- tetragonal CaIrSi3 [I4mm]: Eliashberg theory (on r2SCAN's linear response, with PBEsol's spin-orbit correction) ξ_clean (r²SCAN, incl. spin-orbit coupling correction, if any) 129 nm, electron–phonon coupling constant times mean square phonon energy (r2SCAN, including any spin–orbit correction) 419 meV², ω_log (r2SCAN, with any SOC correction) 20.0 meV
- tetragonal Ta2Te [P4/nmm]: Eliashberg theory (on r2SCAN's linear response, with PBEsol's spin-orbit correction) ξ_clean (r²SCAN, incl. spin-orbit coupling correction, if any) 21 nm, electron–phonon coupling constant times mean square phonon energy (r2SCAN, including any spin–orbit correction) 170 meV², ω_log (r2SCAN, with any SOC correction) 11.4 meV
- rhombohedral Hf4BN3 [R-3m], spin-orbit: if heavy: Eliashberg theory (on r2SCAN's linear response, with PBEsol's spin-orbit correction) ξ_clean (r²SCAN, incl. spin-orbit coupling correction, if any) 80 nm, r2SCAN pairing gap variation over the Fermi surface, with spin-orbit correction if any 75 %, electron–phonon coupling constant times mean square phonon energy (r2SCAN, including any spin–orbit correction) 973 meV²
- rhombohedral Au2Sb3 [R-3m]: Eliashberg theory (on r2SCAN's linear response, with PBEsol's spin-orbit correction) ξ_clean (r²SCAN, incl. spin-orbit coupling correction, if any) 84 nm, electron–phonon coupling constant times mean square phonon energy (r2SCAN, including any spin–orbit correction) 98 meV², ω_log (r2SCAN, with any SOC correction) 8.2 meV
- Ca2AuIn [Fm-3m], spin-orbit: if heavy: Eliashberg theory (on r2SCAN's linear response, with PBEsol's spin-orbit correction) ξ_clean (r²SCAN, incl. spin-orbit coupling correction, if any) 721 nm, λ⟨ω²⟩ 50.2 meV²
- tetragonal TaMo2B2 [P4/mbm]: Eliashberg theory (on r2SCAN's linear response, with PBEsol's spin-orbit correction) ξ_clean (r²SCAN, incl. spin-orbit coupling correction, if any) 38 nm, electron–phonon coupling constant times mean square phonon energy (r2SCAN, including any spin–orbit correction) 702 meV², ω_log (r2SCAN, with any SOC correction) 23.8 meV
- eta-AuSn4 [Ccce]: Eliashberg theory (on r2SCAN's linear response, with PBEsol's spin-orbit correction) ξ_clean (r²SCAN, incl. spin-orbit coupling correction, if any) 194 nm, electron–phonon coupling constant times mean square phonon energy (r2SCAN, including any spin–orbit correction) 66 meV², ω_log (r2SCAN, with any SOC correction) 7.1 meV
- orthorhombic HfTi2N3 [Immm]: Eliashberg theory (on r2SCAN's linear response, with PBEsol's spin-orbit correction) ξ_clean (r²SCAN, incl. spin-orbit coupling correction, if any) 46 nm, electron–phonon coupling constant times mean square phonon energy (r2SCAN, including any spin–orbit correction) 1054 meV², ω_log (r2SCAN, with any SOC correction) 26.6 meV
- cubic NaPb7 [Fm-3m]: Eliashberg theory (on r2SCAN's linear response, with PBEsol's spin-orbit correction) ξ_clean (r²SCAN, incl. spin-orbit coupling correction, if any) 33 nm, λ⟨ω²⟩ 51.7 meV², ω_log (r2SCAN, with any SOC correction) 4.5 meV
- tetragonal Ta4N5 [I4/m]: Eliashberg theory (on r2SCAN's linear response, with PBEsol's spin-orbit correction) ξ_clean (r²SCAN, incl. spin-orbit coupling correction, if any) 34 nm, electron–phonon coupling constant times mean square phonon energy (r2SCAN, including any spin–orbit correction) 850 meV², ω_log (r2SCAN, with any SOC correction) 9.5 meV
- CrSi2-type TaGe2: Eliashberg theory (on r2SCAN's linear response, with PBEsol's spin-orbit correction) ξ_clean (r²SCAN, incl. spin-orbit coupling correction, if any) 162 nm, electron–phonon coupling constant times mean square phonon energy (r2SCAN, including any spin–orbit correction) 193 meV², ω_log (r2SCAN, with any SOC correction) 16.2 meV
- cubic Ba3OTe [Pm-3m]: Eliashberg theory (on r2SCAN's linear response, with PBEsol's spin-orbit correction) ξ_clean (r²SCAN, incl. spin-orbit coupling correction, if any) 208 nm, electron–phonon coupling constant times mean square phonon energy (r2SCAN, including any spin–orbit correction) 89 meV², ω_log (r2SCAN, with any SOC correction) 7.8 meV